Calculated properties

| Crystal | Case | Method | Shortest adsorbate–surface N–Ge distance [angstrom] | Largest Δd(N-N) on adsorption [angstrom] | Largest adsorption-induced change in N-H bond length [angstrom] |
|---|---|---|---|---|---|
| benzotriazole adsorbed on bare Ge(100), with buckled dimers (p(2×2)) | molecularly adsorbed at 0.78 per nm² | r²SCAN+rVV10 | 2.04 | -0.036 | 0.023 |